DFT results

bare AlN(10-10), surface Al atom (bonded to 3 N, and to N of the adsorbate; level with the adsorbate-free surface's top heavy atom; Al-N 1.80 to 1.89 Å, Al-adsorbate N 2.00 Å; one of 3 alike) beside reacted Ta(NMe2)5 (split into C8H24N4Ta (on Al and N) and C2H6N (on Al)), coverage 0.59 per nm²; PBEsol ΔSCF on r2SCAN+rVV10 geometries (remark: its lab check passed, but had no case like this; its calibration, in a metal, may not carry over; other products may be lower); binding energy Eb of the aluminum 2p3/2 level with respect to the vacuum level of the surface without adsorbates (calibrated to one measured line) 77.61 eV
bare Al(111), surface Al atom (bonded to 6 Al, and to B of the adsorbate; 0.3 Å above the adsorbate-free surface's top heavy atom) beside the adsorbed product of the step B2H6 → H* + B2H5* (B2H6 dissociates at its B-H bond), coverage 0.91 per nm²; RPBE ΔSCF on r2SCAN+rVV10 geometries (remark: its lab check passed, but had no case like this; the product may have lower forms); Al 2p3/2 core-level binding energy (CLBE, Fermi-level reference, aligned to one measured peak) 72.58 eV; Al 2p3/2 CLS relative to the substrate component -0.06 eV
(0001)-oriented α-Al2O3 with its surface hydroxylated to 15.3 bridging OH per nm², Al atom (in AlHO; bonded to O, and to 3 O of the surface) of the adsorbed product of the step (O)2AlCl* + H2O → (O)2Al(OH)* + HCl (earlier: AlCl3 monomer binds at O-H and loses Cl as HCl, then the grafted group loses Cl as HCl to another O-H), coverage = 0.73/nm2; PBEsol ΔSCF on r2SCAN+rVV10 geometries (remark: its lab check passed, but had no case like this; its calibration, in a metal, may not carry over; the product may have lower forms); binding energy Eb of the aluminum 2p3/2 level with respect to the vacuum level of the surface without adsorbates (calibrated to one measured line) 77.34 eV